Simulation summary

- wurtzite GaN [P63mc], interstitial N, charge +2, spin 1/2, about C1 symmetry, nucleus: Ga with 4 N at 1.91 to 1.96 Å, 4.64 Å from the atom with the most spin: PBEsol on HSE06 geometries (remark: the isotropic part lacks core polarization) isotropic hf interaction constant a of ⁶⁹Ga 17.5 MHz, dipolar hyperfine coupling T(⁶⁹Ga) (A∥ = A_iso + 2T) 1.81 MHz